Formula & Space group & System & Theory & Remark & Result \\
\hline
Ba2CaSnSe3S & Pm & - & PET-MAD-S 1.6 (machine-learned potential) & - & compression modulus 42 GPa \\
InGa2AsSb2 & I-4m2 & - & PBEsol & - & elastic stiffness c44 34.15 GPa; Poisson's ratio (Voigt–Reuss–Hill average) 0.279; Vickers hardness H$_{V}$ from an empirical formula 4.094 GPa; polycrystalline longitudinal elastic wave velocity v$_{l}$ 3.983 km/s; transverse acoustic velocity v$_{T}$ in polycrystalline form 2.205 km/s; elastic-constant Debye temperature T$_{D}$ 239.7 K \\
AuGaSSe & Cm & - & HSE06+D3(BJ) & - & calculated VBM–CBM gap 0.00 eV \\
PdNi2Zn & P4/mmm & - & r2SCAN & - & lowest zone-center optical phonon frequency (negative if imaginary) 135.4 cm-1 \\
zirconium titanium niobium germanide (Zr$_{4}$TiNb$_{3}$Ge$_{4}$) & I$\bar{4}$2m & - & r²SCAN+SOC & - & mean atomic volume 18.5 Å^3/atom \\
intermetallic ZrNbMo & Imma & - & r2SCAN & - & length of lattice vector a 5.361 Å; unit-cell edge length b 5.582 Å; lattice parameter c 7.688 Å; mass density 8.087 g cm⁻³; nearest-neighbor distance averaged over all atoms 2.859 Å \\
SrHOBr & P6$_{3}$mc & - & SevenNet-l3i5 (machine-learned potential) & - & G$_{VRH}$ 14.61 GPa; aggregate Young's modulus Y (VRH) 38.21 GPa; elastic stiffness c11 59.83 GPa; elastic stiffness c12 26.07 GPa; elastic stiffness c13 18.17 GPa; elastic stiffness c33 54.68 GPa \\
lanthanum ruthenium phosphide (LaRuP) & P4/nmm & - & r2SCAN & - & ΔH$_{f}$ -1.12 eV atom⁻¹ \\
Pb$_{2}$SiGe$_{3}$ & Cm & - & LDA & - & lowest zone-center optical phonon frequency (negative if imaginary) 44.39 cm-1 \\
SrPt2B2N & I4/mmm & at 5 GPa & r²SCAN+SOC & - & density of states within about 0.2 eV of the Fermi energy 0.231 states/eV per atom \\
mercury magnesium sulfide (HgMgS$_{2}$) & P3m1 & - & PBEsol & - & ΔH$_{f}$ -0.79 eV atom⁻¹ \\
Rh5Ir & P4/mmm & - & HSE12s+SOC & - & density of states within about 0.2 eV of the Fermi energy 0.833 states/eV per atom \\
intermetallic Ta$_{5}$Pd & P4/mmm & - & PET-OMat-S (machine-learned potential) & without LO-TO splitting & top zone-centre optical mode 168 cm-1 \\
intermetallic Ti$_{2}$Nb$_{4}$Ni$_{5}$Ru & I4mm & - & PBEsol & - & ΔH$_{f}$ -0.26 eV atom⁻¹ \\
indium gallium phosphide (InGa$_{3}$P$_{4}$) & Pm & - & GFN1-xTB (tight binding) & - & lowest zone-center optical phonon frequency (negative if imaginary) 52.85 cm-1 \\
magnesium lead sulfide (Mg$_{2}$Pb$_{3}$S$_{5}$) & R$\bar{3}$m & - & HSE06 & - & mean atomic volume 22.9 Å^3/atom \\
zirconium titanium tungsten carbide (Zr$_{2}$Ti$_{3}$WC$_{6}$) & P4/mmm & - & HSE06 & - & mean atomic volume 11.0 Å^3/atom \\
lead silicide (Pb$_{2}$Si$_{3}$) & R$\bar{3}$m & - & PET-OMAD-S (machine-learned potential) & without LO-TO splitting & top zone-centre optical mode 440 cm-1 \\
Pt$_{3}$Ni$_{3}$Ge$_{2}$Si & P$\bar{6}$2m & - & r2SCAN & - & mean atomic volume 13.2 Å^3/atom \\
ScInSe$_{2}$O$_{6}$F$_{2}$ & Pm & - & PBEsol & - & lowest zone-center optical phonon frequency (negative if imaginary) 60.28 cm-1; orientationally averaged electronic relative permittivity ε$_{r}$,∞ 3.445; static refractive index n(0) averaged over directions 1.856 \\
Au2CuAgIn8 & I4/mmm & - & BLYP & - & mean atomic volume 26.9 Å^3/atom \\
sodium silver bromide (NaAg$_{4}$Br$_{5}$) & I4/mmm & - & EV93 & - & calculated VBM–CBM gap 1.62 eV \\
titanium tin oxide (Ti$_{3}$SnO$_{8}$) & Immm & - & MS-B86bl & - & mean atomic volume 11.1 Å^3/atom \\
CuTlGeS$_{4}$ & I$\bar{4}$ & - & PBEsol & doubtful & orientationally averaged electronic relative permittivity ε$_{r}$,∞ 10.70; static refractive index n(0) averaged over directions 3.271 \\
ruthenium nickel germanide (RuNiGe$_{2}$) & P4/mmm & - & PBEsol & - & elastic-constant Debye temperature T$_{D}$ 313.7 K \\
Mg2SeTe & P3m1 & +6.75% shear strain between [0001] and [1-100] & AM05 & - & calculated VBM–CBM gap 1.78 eV \\
intermetallic CuAu$_{2}$In & P4/mmm & using the PdAu$_{2}$In cell parameters & r2SCAN & - & nearest-neighbor distance averaged over all atoms 2.908 Å; average Cu-site bond length (12 nearest neighbors) 2.914 Å \\
Be$_{2}$AsP$_{7}$ & P1 & - & r2SCAN & - & transverse acoustic velocity v$_{T}$ in polycrystalline form 3.876 km/s; elastic-constant Debye temperature T$_{D}$ 488.5 K \\
potassium magnesium antimonide (KMg$_{4}$Sb$_{3}$) & R$\bar{3}$m & - & evGW0@r²SCAN & - & calculated VBM–CBM gap 1.51 eV \\
mercury zinc telluride (HgZn$_{4}$Te$_{5}$) & R3m & at 1 GPa & Stillinger-Weber (force field) & - & lowest zone-center optical phonon frequency (negative if imaginary) 27.23 cm-1 \\
Hg$_{5}$STe$_{4}$ & Imm2 & - & PET-OMAD-S (machine-learned potential) & - & mean atomic volume 32.5 Å^3/atom \\
BaSrAl$_{2}$Ga$_{2}$O$_{8}$ & P$\bar{3}$ & biaxially strained by +1% in the (0001) plane & DD-RSH-CAM & - & calculated E$_{g}$^dir 7.400 eV \\